Simulation summary

compound	space group	system	expt.	theory	remark	surface energy [J/m²]
IrNi2(001) slab	#139	5.1 Å thick film	-	HSE12	doubtful: it includes the strain energy of another functional's geometry	2.35
InGa2As2Sb	Cm	(010) surface, 6.3 Å film	-	HSE06	-	0.58
β-RbCrCl3(100) slab	-	6.0 Å thick film	-	r²SCAN	not the ground state	0.14
LaBi2Sb2(100) slab	#63	6.7 Å thick film	-	HSE06	doubtful: it includes the strain energy of another functional's geometry	0.44
TiV2(10-10) slab	#194	8.7 Å thick film	-	r2SCAN+D3(BJ)	-	2.62
ZnWO4(001) slab	#14	10.3 Å thick film	-	LDA	doubtful: it includes the strain energy of another functional's geometry	1.07
AgInSe2(11-20) slab	#166	3.9 Å thick film	-	PBEsol	-	0.23
CaY3Bi4(110) slab	#13	11.2 Å thick film	-	HSEsol	doubtful: it includes the strain energy of another functional's geometry	0.80
Rh2Zn(001) slab	#139	21.9 Å thick film	-	PBEsol	-	2.94
CoNi3Cu4(11-20) slab	#160	4.9 Å thick film	-	PBEsol	-	2.38
La2Fe2O3S2	I4/mmm	(100) surface, 7.9 Å film	-	PBEsol	-	0.86
Au6In3Sb2(010) slab	#14	11.3 Å thick film	-	TM	doubtful: it includes the strain energy of another functional's geometry	0.63
Hf6In5Sb(010) slab	#65	6.6 Å thick film	-	r²SCAN	-	1.35
Rb2VSe5(001) slab	#5	14.8 Å thick film	-	r2SCAN+rVV10	not the ground state; doubtful: it includes the strain energy of another functional's geometry	0.32
PaO2	Fm-3m	(111) surface, 12.5 Å film	-	PBEsol	-	1.07
InP(001) slab	#136	6.2 Å thick film	InP (F-43m): surface energy = 0.86 J/m² (single crystal, (110) face, indentation bend fracture)	PBEsol	-	0.71
Pb2CdS3(100) slab	#44	8.4 Å thick film	-	r2SCAN+rVV10	doubtful: it includes the strain energy of another functional's geometry	0.43
Zr4Sn2CN(11-20) slab	#164	5.0 Å thick film	-	LDA	doubtful: it includes the strain energy of another functional's geometry	1.98
Ru2PtAl3(100) slab	#65	8.4 Å thick film	-	PBEsol	-	2.48
HfSn2GeO8(001) slab	#71	10.0 Å thick film	-	PBEsol	-	1.19
VB	Pnma	(001) surface, 8.5 Å film	-	PET-OMat-S (machine-learned potential)	-	3.84
Mg4PtPdGe2(11-20) slab	#187	10.9 Å thick film	-	LDA	doubtful: it includes the strain energy of another functional's geometry	1.08
TaW5Mo6(001) slab	#71	20.1 Å thick film	-	PBEsol	-	3.37
LaAgOSe(100) slab	#129	10.2 Å thick film	-	r²SCAN	-	0.90
FrLuSe2(11-20) slab	#166	10.3 Å thick film	-	HSE06	-	0.44
TiO2	Pnma	(001) surface, 18.1 Å film	TiO2 (rutile, P42/mnm): mean surface energy = 2.2 J/m² (anhydrous surface)	MACE-MPA-0 (machine-learned potential)	doubtful	0.83
SrIrNiSb2(100) slab	#129	6.8 Å thick film	-	HISS	doubtful: it includes the strain energy of another functional's geometry	0.94
FeAl3(001) slab	#136	15.7 Å thick film	-	PBEsol	-	2.32
GaTaO4(110) slab	#12	7.2 Å thick film	-	HSE06	-	0.76
V2GaC(11-20) slab	#160	4.3 Å thick film	-	PBEsol	-	2.77
β-PbO2(001) slab	-	6.8 Å thick film	-	MACE-MPA-0 (machine-learned potential)	-	1.13
Ga2Al2NP3(11-20) slab	#160	5.5 Å thick film	-	r²SCAN	-	0.80